Simulation summary

Compound, System, Method, Remark, 298 K enthalpy referenced to the isolated reactants [kJ/mol]
reactant complex (RC) for the ligand-exchange reaction SiH2(CH3)2 + AlH3 → SiH3CH3 + AlH2(CH3) in the gas phase, singlet spin state, ωB97M-V//ωB97X-D3(BJ), not checked against measurements, -35.0
an intermediate of the gas-phase ligand exchange Sc(CH3)Br2 + Al(CH3)3 → Sc(CH3)2Br + Al(CH3)2Br, "singlet, with both the old and the new bonds", PW6B95-D3(BJ)//ωB97X-D3(BJ), not checked against measurements, -139.6
product complex of the gas-phase ligand exchange W((CH3)3CN)2(N(CH3)2)2 + Si2H6 → WH((CH3)3CN)2(N(CH3)2) + CH3N(CH3)SiH2SiH3, singlet spin state, ωB97M-V//ωB97X-D3(BJ), not checked against measurements, -9.2
reactant complex (RC) for the ligand-exchange reaction MoHCl3 + BH3 → MoH2Cl2 + BH2Cl in the gas phase, triplet electronic state, ωB97M-V//ωB97X-D3(BJ), not checked against measurements, -102.3
pre-abstraction complex for Ti(CH3)Cl3 + SiH3 → Ti(CH3)Cl2 + SiH3Cl (gas phase), multiplicity = 2, r2SCAN-D4//ωB97X-D3(BJ), not checked against measurements, -14.9
pre-reactive complex for the protonolysis reaction Al(CH3)2Cl + CH3CH2OH → Al(CH3CH2O)(CH3)Cl + CH4 in the gas phase, singlet spin state, PW6B95-D3(BJ)//ωB97X-D3(BJ), not checked against measurements, -97.1
reactant complex of the gas-phase reaction Ru(cyclo[CHCHCHCHN])(EtCp) + Si(NH2)4 → Ru(cyclo[CHCHCHCHN])(NH2) + Si(NH2)3(cyclo[C(CH2CH3)CHCHCHCH]), singlet; second reactant: a molecular model of an amino group; surface modeled: silicon nitride, PW6B95-D3(BJ)//ωB97X-D3(BJ), not checked against measurements, -26.8
reactant complex (RC) for the ligand-exchange reaction RuHF4 + AlH3 → RuH2F3 + AlH2F in the gas phase, quartet electronic state, PBE0-D3(BJ)//ωB97X-D3(BJ) (ωB97X-V for some structures), not checked against measurements, -163.9
entrance-channel complex of the gas-phase Al(CH3)2Cl + O → Al(CH2)(CH3)Cl + OH abstraction, triplet electronic state, PBE0-D3(BJ)//ωB97X-D3(BJ), not checked against measurements, -151.0
"gas-phase ligand-exchange intermediate (reactants RhF6 + Zn(C2H5)2, products Rh(C2H5)F5 + Zn(C2H5)F)", "quartet, whose only reacting bonds are the old Zn-C and the new Zn-F", ωB97M-V//ωB97X-D3(BJ), not checked against measurements, -419.3
post-reaction complex of the gas-phase protolysis HfH3(CH3O) + H2 → HfH4 + CH3OH, singlet spin state, PW6B95-D3(BJ)//ωB97X-D3(BJ), not checked against measurements, 142.7
reactant complex (RC) for the ligand-exchange reaction Rh(CH3)F5 + Al(CH3)3 → Rh(CH3)2F4 + Al(CH3)2F in the gas phase, quartet electronic state, PBE0-D3(BJ)//ωB97X-D3(BJ), "not checked against measurements; a species has a lower, rearranged form; a species is a high-lying quartet, not what would really form", -376.1
pre-reactive complex for the protonolysis reaction W(OH)Cl5 + H2O → W(OH)2Cl4 + HCl in the gas phase, singlet spin state, PBE0-D3(BJ)//ωB97X-D3(BJ), not checked against measurements, -56.0
reactant complex of the gas-phase protolysis Nb((CH3)3CN)(N(CH3)2)3 + N2H4 → Nb((CH3)3CN)(N(CH3)2)2(NH2NH) + HN(CH3)2, singlet spin state, r2SCAN-D4//ωB97X-D3(BJ), not checked against measurements, -41.2
reactant complex (RC) for the ligand-exchange reaction PtH3F3 + AlH3 → PtH4F2 + AlH2F in the gas phase, triplet electronic state, ωB97M-V//ωB97X-D3(BJ), "not checked against measurements; a species has a lower, rearranged form; strong spin-orbit coupling is left out", -580.3
product complex of the gas-phase abstraction Ni(tmeda)Cl2 + OH → Ni(CH3N(CH2)CH2CH2N(CH3)CH3)Cl2 + H2O, doublet; tmeda: tetramethylethylenediamine, ωB97M-V//ωB97X-D3(BJ), not checked against measurements; spin-contaminated, -173.5
reactant complex (RC) of the oxidative addition Pt(CH3)2(g) + PH3(g) → PtH(CH3)2(PH2)(g), singlet spin state, PW6B95-D3(BJ)//ωB97X-D3(BJ), not checked against measurements; strong spin-orbit coupling is left out, -112.9
pre-reactive complex for the protonolysis reaction Nb(OH)Cl4 + H2O → Nb(OH)2Cl3 + HCl in the gas phase, singlet spin state, PW6B95-D3(BJ)//ωB97X-D3(BJ), not checked against measurements, -64.9
the product complex of the gas-phase protolysis RuO(OH)2F2 + H2O → RuO(OH)3F + HF, singlet, r2SCAN-D4//ωB97X-D3(BJ), not checked against measurements, -54.2
reactant complex (RC) for the ligand-exchange reaction ScBr3 + In(CH3)3 → Sc(CH3)Br2 + In(CH3)2Br in the gas phase, singlet spin state, ωB97M-V//ωB97X-D3(BJ), not checked against measurements, -87.5
product complex of the gas-phase oxygen transfer Ru(cymene) + N2O → RuO(cymene) + N2, triplet; cymene: p-cymene, ωB97M-V//ωB97X-D3(BJ) (ωB97X-V for some structures), not checked against measurements, -301.8
the product complex of the gas-phase ligand exchange BH(CH3)2 + AlH3 → BH2CH3 + AlH2(CH3), singlet, r2SCAN-D4//ωB97X-D3(BJ), not checked against measurements, -144.8
the product complex of the gas-phase ligand exchange RhCl(PF3)2 + SiH(CH3)3 → RhH(PF3)2 + SiCl(CH3)3, singlet, PBE0-D3(BJ)//ωB97X-D3(BJ), not checked against measurements, -109.2
product complex of the gas-phase abstraction Co(tmeda)Cl2 + OH → Co(CH3N(CH2)CH2CH2N(CH3)CH3)Cl2 + H2O, triplet; tmeda: tetramethylethylenediamine, PW6B95-D3(BJ)//ωB97X-D3(BJ), not checked against measurements; spin-contaminated, -187.1
the reactant complex of the gas-phase protolysis Pt(acac)2 + CH3CH(CH3)OH → Pt(CH3CH(CH3)O)(acac) + Hacac, "singlet; Hacac: acetylacetone (enol), acac: acetylacetonate", r2SCAN-D4//ωB97X-D3(BJ), not checked against measurements, -32.8
reactant complex of the gas-phase abstraction Al(CH3CH(CH3)O)(CH3)2 + Br → Al(CH3C(CH3)O)(CH3)2 + HBr, multiplicity = 2, ωB97M-V//ωB97X-D3(BJ), not checked against measurements, -114.9
"gas-phase ligand-exchange intermediate (reactants ReF6 + Al(CH3)2Cl, products ReClF5 + Al(CH3)2F)", "doublet, before the old bond breaks but after the new one forms", ωB97M-V//ωB97X-D3(BJ), not checked against measurements; strong spin-orbit coupling is left out, -30.0
product complex for the gas-phase abstraction reaction Al(C2H5)3 + O → Al(C2H4)(C2H5)2 + OH, triplet electronic state, r2SCAN-D4//ωB97X-D3(BJ), not checked against measurements, -329.8
reactant complex of the gas-phase ligand exchange AlHCl2 + AlH3 → AlH2Cl + AlH2Cl, singlet spin state, PBE0-D3(BJ)//ωB97X-D3(BJ), not checked against measurements, -133.4
the reactant complex of the gas-phase abstraction Al(CH3)2Cl + CF3 → Al(CH2)(CH3)Cl + CHF3, doublet, r2SCAN-D4//ωB97X-D3(BJ), not checked against measurements, -19.9
exit-channel complex of the gas-phase InF3 + SiHCl3 → In(SiCl3)F2 + HF silylation, singlet spin state, r2SCAN-D4//ωB97X-D3(BJ), not checked against measurements, -67.4
complex of HfHCl3 with GeH3Cl formed when HfCl4 and GeH4 exchange ligands in the gas phase, singlet spin state, ωB97M-V//ωB97X-D3(BJ), not checked against measurements, 97.6